{"formula": "Ru4 cluster on Cu(100)", "case": "most stable cluster geometry obtained, surface reaction not included", "xc": "RPBE", "remark": "the same calculation in r2SCAN+rVV10 missed its lab check", "binding energy per atom against isolated adatoms (positive if bound) [eV]": 1.29, "energy to detach one atom as an isolated adatom [eV]": 2.57, "energy per atom relative to the bulk metal [eV]": 1.51, "binding energy per atom against free atoms (positive if bound) [eV]": 4.47, "energy to split into adsorbed clusters of 2 and 2 atoms [eV]": 2.38}
{"formula": "supported Mo5 cluster on low-cristobalite SiO2(101) covered with OSiMe3 at 2.4 groups/nm² and OH at 2.4 groups/nm²", "case": "most stable cluster geometry obtained, surface reaction not included", "xc": "PBEsol", "remark": "the same calculation in r2SCAN+rVV10 missed its lab check; an atom lies within the surface; may include a change of the surface itself; rests on an intact structure that is metastable against reacting with the surface", "binding energy per atom against isolated adatoms (positive if bound) [eV]": 3.64, "energy to detach one atom as an isolated adatom [eV]": 5.14}